[rev-vdW-DF2] CdInS2Cl in P3m1: calculated excess of a free layer's least direct gap over its band gap = 0.00 eV, depth of a free layer's highest filled level below the vacuum's = 6.55 eV, step in the vacuum level across a free layer = 1.48 eV, calculated excess of a free layer's band gap over the crystal's = 0.03 eV, net moment of a free layer = 0 μB per nm²
[optB86b-vdW] ZrNBr in Pmmn: calculated excess of a free layer's least direct gap over its band gap = 0.00 eV, depth of a free layer's highest filled level below the vacuum's = 6.54 eV, step in the vacuum level across a free layer = 0.00 eV, calculated excess of a free layer's band gap over the crystal's = 0.03 eV, net moment of a free layer = 0 μB per nm²
[r2SCAN+D4] GaOBr in Pca21: calculated excess of a free layer's least direct gap over its band gap = 0.02 eV, depth of a free layer's highest filled level below the vacuum's = 7.24 eV, step in the vacuum level across a free layer = 0.00 eV, calculated excess of a free layer's band gap over the crystal's = 0.29 eV, net moment of a free layer = 0 μB per nm²
[DFT-r2SCAN] AlOCl in Pmmn: calculated excess of a free layer's least direct gap over its band gap = 0.28 eV, depth of a free layer's highest filled level below the vacuum's = 8.23 eV, step in the vacuum level across a free layer = 0.00 eV, calculated excess of a free layer's band gap over the crystal's = 0.23 eV, net moment of a free layer = 0 μB per nm²
[rev-vdW-DF2] TlOH in P3̄m1: calculated excess of a free layer's least direct gap over its band gap = 0.85 eV, depth of a free layer's highest filled level below the vacuum's = 4.83 eV, step in the vacuum level across a free layer = 0.75 eV, calculated excess of a free layer's band gap over the crystal's = 0.67 eV, net moment of a free layer = 0 μB per nm²
[r2SCAN+D4] 2H-WSeS in P6₃mc: calculated excess of a free layer's least direct gap over its band gap = 0.00 eV, depth of a free layer's highest filled level below the vacuum's = 5.64 eV, step in the vacuum level across a free layer = 0.72 eV, calculated excess of a free layer's band gap over the crystal's = 0.74 eV, net moment of a free layer = 0 μB per nm²
[r2SCAN+rVV10] lanthanum tin bromide (La₂SnBr₂) in R3̄m: calculated excess of a free layer's least direct gap over its band gap = 0.20 eV, depth of a free layer's highest filled level below the vacuum's = 4.33 eV, step in the vacuum level across a free layer = 0.00 eV, calculated excess of a free layer's band gap over the crystal's = 0.08 eV, net moment of a free layer = 0 μB per nm²
[r2SCAN+rVV10] potassium lithium beryllium fluoride (K₃Li₂Be₆F₁₇) in R3, orbitals: Be F K Li: calculated excess of a free layer's least direct gap over its band gap = 0.07 eV, depth of a free layer's highest filled level below the vacuum's = 9.69 eV, step in the vacuum level across a free layer = 0.00 eV, calculated excess of a free layer's band gap over the crystal's = 0.02 eV, net moment of a free layer = 0 μB per nm²
[optB86b-vdW] TlOCl in Pmmn: calculated excess of a free layer's least direct gap over its band gap = 0.27 eV, depth of a free layer's highest filled level below the vacuum's = 7.64 eV, step in the vacuum level across a free layer = 0.00 eV, calculated excess of a free layer's band gap over the crystal's = 0.36 eV, net moment of a free layer = 0 μB per nm²
[optB86b-vdW] LiOH·H₂O in Cmc2₁: calculated excess of a free layer's least direct gap over its band gap = 0.00 eV, depth of a free layer's highest filled level below the vacuum's = 5.73 eV, step in the vacuum level across a free layer = 0.00 eV, calculated excess of a free layer's band gap over the crystal's = -0.88 eV, net moment of a free layer = 0 μB per nm²
[r2SCAN+D4] LiGeI₃ in P3m1: calculated excess of a free layer's least direct gap over its band gap = 0.00 eV, depth of a free layer's highest filled level below the vacuum's = 6.56 eV, step in the vacuum level across a free layer = 1.25 eV, calculated excess of a free layer's band gap over the crystal's = -0.05 eV, net moment of a free layer = 0 μB per nm²
[r2SCAN+D4] anorpiment (As2S3) in P-1: calculated excess of a free layer's least direct gap over its band gap = 0.03 eV, depth of a free layer's highest filled level below the vacuum's = 5.93 eV, step in the vacuum level across a free layer = 0.03 eV, calculated excess of a free layer's band gap over the crystal's = 0.49 eV, net moment of a free layer = 0 μB per nm²
[rev-vdW-DF2] MgH₂F₄ in P2₁/c: calculated excess of a free layer's least direct gap over its band gap = 0.00 eV, depth of a free layer's highest filled level below the vacuum's = 10.14 eV, step in the vacuum level across a free layer = 0.00 eV, calculated excess of a free layer's band gap over the crystal's = 0.32 eV, net moment of a free layer = 0 μB per nm²
[r2SCAN+rVV10] ReNbO₄Cl₄ in Amm2: calculated excess of a free layer's least direct gap over its band gap = 0.04 eV, depth of a free layer's highest filled level below the vacuum's = 8.41 eV, step in the vacuum level across a free layer = 0.00 eV, calculated excess of a free layer's band gap over the crystal's = 0.18 eV, net moment of a free layer = 0 μB per nm²
[r2SCAN+rVV10] IrSCl3 in P21: calculated excess of a free layer's least direct gap over its band gap = 0.04 eV, depth of a free layer's highest filled level below the vacuum's = 6.36 eV, step in the vacuum level across a free layer = 0.00 eV, calculated excess of a free layer's band gap over the crystal's = 0.10 eV, net moment of a free layer = 0 μB per nm²
[vdW-DF3-opt2] lithium cadmium iodide (LiCdI₃) in P3m1: calculated excess of a free layer's least direct gap over its band gap = 0.23 eV, depth of a free layer's highest filled level below the vacuum's = 6.30 eV, step in the vacuum level across a free layer = 1.43 eV, calculated excess of a free layer's band gap over the crystal's = -0.23 eV, net moment of a free layer = 0 μB per nm²
[vdW-DF-cx] SbAsP₂Se₆ in Cm: calculated excess of a free layer's least direct gap over its band gap = 0.30 eV, depth of a free layer's highest filled level below the vacuum's = 4.86 eV, step in the vacuum level across a free layer = 0.14 eV, calculated excess of a free layer's band gap over the crystal's = 0.38 eV, net moment of a free layer = 0 μB per nm²
[r2SCAN+rVV10] BeHF in Pmna: calculated excess of a free layer's least direct gap over its band gap = 0.09 eV, depth of a free layer's highest filled level below the vacuum's = 7.52 eV, step in the vacuum level across a free layer = 0.00 eV, calculated excess of a free layer's band gap over the crystal's = 0.86 eV, net moment of a free layer = 0 μB per nm²
[vdW-DF-cx] lithium copper tantalum selenide (Li₂CuTaSe₄) in I222: calculated excess of a free layer's least direct gap over its band gap = 0.13 eV, depth of a free layer's highest filled level below the vacuum's = 5.91 eV, step in the vacuum level across a free layer = 0.00 eV, calculated excess of a free layer's band gap over the crystal's = 0.36 eV, net moment of a free layer = 0 μB per nm²
[r2SCAN+D4] ZrSiO4 in R-3m: calculated excess of a free layer's least direct gap over its band gap = 0.00 eV, depth of a free layer's highest filled level below the vacuum's = 7.87 eV, step in the vacuum level across a free layer = 0.00 eV, calculated excess of a free layer's band gap over the crystal's = 0.33 eV, net moment of a free layer = 0 μB per nm²
[r2SCAN+rVV10] ZrH₂Si₂O₅ in C2: calculated excess of a free layer's least direct gap over its band gap = 0.00 eV, depth of a free layer's highest filled level below the vacuum's = 8.03 eV, step in the vacuum level across a free layer = 0.00 eV, calculated excess of a free layer's band gap over the crystal's = 0.44 eV, net moment of a free layer = 0 μB per nm²
[r2SCAN+rVV10] MgB₂F₈ in P3̄m1: calculated excess of a free layer's least direct gap over its band gap = 0.00 eV, depth of a free layer's highest filled level below the vacuum's = 11.17 eV, step in the vacuum level across a free layer = 0.00 eV, calculated excess of a free layer's band gap over the crystal's = -0.24 eV, net moment of a free layer = 0 μB per nm²
[r2SCAN+D4] molybdenum telluride (MoTe₂) in P31m: calculated excess of a free layer's least direct gap over its band gap = 0.00 eV, depth of a free layer's highest filled level below the vacuum's = 4.96 eV, step in the vacuum level across a free layer = 0.09 eV, calculated excess of a free layer's band gap over the crystal's = 0.35 eV, net moment of a free layer = 0 μB per nm²
[vdW-DF-cx] thallium telluride (TlTe) in R3m: calculated excess of a free layer's least direct gap over its band gap = 0.08 eV, depth of a free layer's highest filled level below the vacuum's = 5.52 eV, step in the vacuum level across a free layer = 0.00 eV, calculated excess of a free layer's band gap over the crystal's = 0.74 eV, net moment of a free layer = 0 μB per nm²